Computed values

According to hybrid DFT (HSE06), a silicon vacancy close to the Si(001)/Si2N2O interface (2.1 Å into the Si from interface 2, at a site bonded to 4 Si, Fermi level at the VBM of Si, against Si) (remark: one site in one model; not checked against measurements) has a formation energy for a defect charge of +2 of 1.86 eV, a formation energy for a defect charge of +1 of 1.66 eV, a formation energy for a defect charge of 0 of 1.84 eV and a formation energy for a defect charge of -1 of 2.98 eV.

At the optB88-vdW//rev-vdW-DF2 level, CH3CHI adsorbed on Ru(0001) with an Cl precoverage of 5.9 nm⁻² (1.02 nm² cell) (remark: the same calculation in rev-vdW-DF2 missed its lab check on clean surfaces) shows a formation energy relative to CH4(g), HI(g) and H2(g) of 0.73 eV and an adsorption energy difference from the bare surface (positive if weaker) of -1.27 eV.

According to r²SCAN+rVV10//rev-vdW-DF2, SiH2Cl on CoSi2(111), Si-terminated, precovered with iPr-amd (1.3 nm⁻²) (1.49 nm² cell, iPr-amd: N,N'-diisopropylacetamidinate) (remark: the same calculation in rev-vdW-DF2 missed its lab check on clean surfaces) has a formation energy relative to SiH4(g), HCl(g) and H2(g) of -2.03 eV.

According to DFT (r2SCAN), interstitial O in amorphous In-Ga-Zn oxide (In:Ga:Zn = 1:4:1) (at a site where it rests at charge 0 as a peroxide ion, with O bonded to Ga at 1.92 Å, Ga at 1.95 Å, and O bonded to Ga at 2.03 Å, Zn at 2.06 Å, Fermi level at the conduction band minimum, against ½O2) (remark: a learned potential made the glass; not checked against measurements, and a related check on crystals missed; one site in one model; includes a lasting rearrangement of the glass) has an energy of formation for charge state -2 of -1.37 eV.

At the hybrid DFT (HSE06) level, a vacant O site near the interface of the Hf0.5Zr0.5O2/SiO2 stack on the (001) face of Si (2.7 Å into the amorphous SiO2 from interface 2, the first interface of SiO2 with Hf0.5Zr0.5O2, at a site bonded to 2 Si, Fermi level at the VBM of Si, against O2 molecules) (remark: one site in one model; not converged with the cell's size; not checked against measurements) shows a formation energy for a defect charge of +2 of 5.25 eV.

At the r²SCAN+rVV10//rev-vdW-DF2 level, HCOO coadsorbed with acac on Mo(321) (acac preadsorbed at 1.8 nm⁻²) (1.67 nm² cell, acac: acetylacetonate) (remark: the same calculation in rev-vdW-DF2 missed its lab check on clean surfaces; the layer has a lower arrangement that the search missed) shows a formation energy relative to H2O(g), CH4(g) and H2(g) of -0.51 eV.

According to DFT (r2SCAN), near-interfacial C_i defect in an a-Al2O3/a-InGaZn4O7 stack (1.8 Å into the amorphous InGaZn4O7 from interface 1, bonded to 3 O at charge +4, bonded to 1 O + 2 Zn at charge 0, Fermi level at the VBM of amorphous InGaZn4O7, against graphite) (remark: one site in one model; not converged with the cell's size; its depth differs with its charge; not checked against measurements) has a formation energy for a defect charge of +4 of -3.00 eV, a formation energy for a defect charge of +3 of -0.78 eV and a formation energy for a defect charge of +2 of -0.12 eV.

At the r²SCAN+rVV10//rev-vdW-DF2 level, tmm adsorbed on Al/Ru-terminated RuAl(110) (tmm: trimethylenemethane) (remark: the same calculation in rev-vdW-DF2 missed its lab check; the slab's lower magnetic state isn't used) shows a formation energy ΔEf with respect to gaseous CH4 and H2 of 3.02 eV.

According to RPBE//rev-vdW-DF2, Rh(CH2CHCHCH) adsorbed on Rh(100) (remark: the same calculation in rev-vdW-DF2 missed its lab check) has a formation energy, ΔE_form, using solid Rh, CH4 gas and H2 gas as references of 4.89 eV.

According to r²SCAN+rVV10//rev-vdW-DF2, H adsorbed on the Ir(211) surface with 1.6 preadsorbed EtCp ligands per nm² (1.82 nm² cell) (remark: the same calculation in rev-vdW-DF2 missed its lab check on clean surfaces) has a H2(g)-referenced formation energy of -0.92 eV.

According to DFT (r2SCAN), H interstitial near SiO2 on polar-face 4H-SiC (3.1 Å into the amorphous SiO2 from interface 2, the C face, (000-1), of 4H-SiC against SiO2, bonded to 1 O at charge +1, bonded to 1 O at charge -1, Fermi level at the VBM of 4H-SiC, against H2 molecules) (remark: one site in one model; its rebonding leaves an atom further out short of a bond; not checked against measurements) has a formation energy for a defect charge of +1 of -1.20 eV.

At the HSE06 (relaxed in HSE06) level, one added water molecule, intact or split into two hydroxyls, in amorphous Ga-Zn oxide (Ga:Zn = 1:1) (mean over sites beside voids, Fermi level at the conduction band minimum, against water vapour) (remark: a learned potential made the glass; not checked against measurements, and a related check on crystals missed; without dispersion) shows a ΔEf, charge 0, two hydroxyls of -0.69 eV and a ΔEf, charge 0, non-dissociated molecule of -0.34 eV.

According to hybrid DFT (HSE06), N_O point defect close to the interface of amorphous Al2O3 on amorphous In3GaZn2O8 (0.1 Å into the amorphous In3GaZn2O8 from interface 1, at a site bonded to 1 Al + 1 Ga + 1 In, Fermi level at the VBM of amorphous In3GaZn2O8, against N2 molecules and O2 molecules) (remark: one site in one model; includes a wider rearrangement of the stack; not converged with the cell's size; an unsure charge correction; its depth differs with its charge; not checked against measurements) has a formation energy for a defect charge of +4 of -3.85 eV.

At the HSE06 (relaxed in HSE06) level, interstitial F in amorphous In-Ga-Zn oxide (In:Ga:Zn = 5:1:6) (at a site where it rests at charge -1 as a fluoride ion, with F bonded to Zn at 2.07 Å, Zn at 2.11 Å, In at 2.19 Å, Fermi level at the conduction band minimum, against ½F2) (remark: a learned potential made the glass; not checked against measurements; one site in one model) shows an energy of formation for charge state -1 of -3.19 eV.

According to r²SCAN+rVV10//rev-vdW-DF2, Al(CH3CH(CH2)CH3)2 adsorbed on Al-terminated Ni2Al3(10-11) (remark: the same calculation in rev-vdW-DF2 missed its lab check) has a formation energy, ΔE_form, using solid Al, CH4 gas and H2 gas as references of 4.45 eV.

According to r²SCAN+rVV10//rev-vdW-DF2, adsorbed Rh(CH2CHCH2) on RhAl(110) (mixed Al/Rh termination, I precoverage 3.0 nm⁻²) (1.01 nm² cell) (remark: the same calculation in rev-vdW-DF2 missed its lab check on clean surfaces) has a formation energy, ΔE_form, using solid Rh, CH4 gas and H2 gas as references of 2.56 eV and an adsorption energy difference from the bare surface (positive if weaker) of -0.59 eV.

According to r²SCAN+rVV10//rev-vdW-DF2, atomic Nb adsorbed on Si-terminated NbSi2(10-12) precovered with 9.8 Si per nm² (1.53 nm² cell) (remark: the same calculation in rev-vdW-DF2 missed its lab check on clean surfaces; the surface itself rearranges) has a formation energy with solid elemental Nb as reference of -1.12 eV and an adsorption energy difference from the bare surface (positive if weaker) of -1.07 eV.

According to RPBE//rev-vdW-DF2, CH3CH(CH3)NCHCHNC(CH3)CH3 on (010)-oriented NiSi with a mixed Ni/Si terminating layer (crystal axes chosen so that b < a < c) (remark: the same calculation in rev-vdW-DF2 missed its lab check; may include a sideways shift of the top layer, which this method favours) has a formation energy relative to CH4(g), NH3(g) and H2(g) of 8.96 eV.

According to DFT (r2SCAN), an O vacancy near the interface of amorphous Y2O3 on amorphous SiO2 (3.7 Å into the amorphous Y2O3 from interface 1, at a site bonded to 3 Y, Fermi level at the VBM of amorphous Y2O3, against O2 molecules) (remark: one site in one model; not checked against measurements) has a formation energy for a defect charge of +1 of 3.04 eV and a formation energy for a defect charge of 0 of 6.37 eV.

At the HISS level, an O vacancy near the interface of HfO2/SiO2 on Si(001) (model 2) (1.1 Å into the amorphous HfO2 from interface 3, the second interface of SiO2 with HfO2, at a site bonded to 2 Hf + 1 Si, Fermi level at the VBM of Si, against O2 molecules) (remark: one site in one model; includes a wider rearrangement of the stack; not converged with the cell's size; a lower structure may be missing; not checked against measurements) shows a formation energy for a defect charge of +2 of 4.29 eV.

According to rev-vdW-DF2, SiH3 on Si-terminated NiSi2(111) with 5.2 preadsorbed CH2CHCH2 per nm² (1.15 nm² cell) (remark: this method missed its lab check on clean surfaces; the surface itself rearranges; the layer has a lower arrangement that the search missed; the search may have missed a lower arrangement of the layer) has a formation energy ΔEf with respect to gaseous SiH4 and H2 of -0.16 eV and an adsorption energy difference from the bare surface (positive if weaker) of 0.49 eV.

At the DD-PBE0 level, substitutional hydrogen on an oxygen site, H_O, in amorphous indium gallium magnesium oxide (In:Ga:Mg = 1:1:1) (mean over sites, Fermi level at the conduction band minimum, against ½O2 and ½H2) (remark: a learned potential made the glass; not checked against measurements) shows an energy of formation for charge state +1 of 4.13 eV.

At the DFT (r2SCAN) level, an O vacancy near the interface of amorphous HfO2 on amorphous In2O3 (1.0 Å into the amorphous HfO2 from interface 1, at a site bonded to 3 Hf + 1 In, Fermi level at the VBM of amorphous In2O3, against O2 molecules) (remark: one site in one model; not converged with the cell's size; a lower structure may be missing; not checked against measurements) shows a formation energy for a defect charge of +2 of 0.75 eV.

According to r²SCAN+rVV10//rev-vdW-DF2, CuCp adsorbed on Al/Cu-terminated η2-CuAl(001) (axes b < c < a) (remark: the same calculation in rev-vdW-DF2 missed its lab check) has a formation energy, ΔE_form, using solid Cu, CH4 gas and H2 gas as references of 5.90 eV.